First-principles data

When an O atom (bonded to 4 Ga at 1.89 to 2.29 Å) in a-InGaO (In:Ga = 1:2) (undefected host, quenched structure no. 1) is calculated with r2SCAN with semicore states (remark: such values missed their lab check; a learned potential made the glass), the nuclear quadrupole coupling constant C_Q of ¹⁷O is 3.00 MHz.